DFT results

Ca3Cu2O4Cl2 [I4/mmm], (100) in-plane biaxial strain of +1% by rev-vdW-DF2 -> density of electronic states g(E) within roughly 0.4 eV on either side of the Fermi level 0.145 states/eV per atom